DFT (r2SCAN) gives V<sub>2</sub>PdAuNi<sub>8</sub> (P-4m2, tetragonal) a mixing energy relative to VPdNi<sub>4</sub> and VAuNi<sub>4</sub> in the F-43m structure of -4.324 meV atom⁻¹.
DFT (r2SCAN) predicts that V<sub>4</sub>PdAu<sub>3</sub>Ni<sub>16</sub> (P-43m, cubic) has a mixing energy relative to VPdNi<sub>4</sub> and VAuNi<sub>4</sub> in the F-43m structure of -3.353 meV atom⁻¹.